DFT results

crystal, space group, system, theory, "nearest-neighbour Si–Al distance, charge state +1 [Å]", off-centre displacement of the Si atom at charge +1 [Å], "nearest-neighbour Si–Al distance, charge state 0 [Å]", off-centre displacement of the Si atom at charge 0 [Å]
cubic ordered In0.25Al0.75P, "P-43m, No. 215", "Si-for-P substitution (SiP), ordered phase of the alloy", DD-RSH-CAM, 2.44, 0.29, 2.43, 0.10